Calculated properties

W6Ta (No. 12)
functional: GFN1-xTB (tight binding)
average volume per atom: 17 Å³ per atom

MnSi (No. 198), on the lattice of RhSi
functional: PBE
near-Fermi-level density of states (DOS, window half-width ≈ 0.2 eV): 0.640 states/eV per atom
electron spin polarization in an energy window around E_F: -3.06 %
maximum spin magnetic moment on a single atom: 2.064 μB
experiment: unstrained MnSi (B20, P213): ordered moment 0.4 μB (for Mn, approximate, low-temperature helical phase)

SnCdSeTe (No. 160)
functional: PBE
near-Fermi-level density of states (DOS, window half-width ≈ 0.2 eV): 0.174 states/eV per atom
mean magnitude of the group velocity on the Fermi surface: 5.129 10⁵ m/s

WTiS2Se2, two-dimensional (2D) nanosheet
functional: PBEsol
near-Fermi-level density of states (DOS, window half-width ≈ 0.2 eV): 0.552 states/eV per atom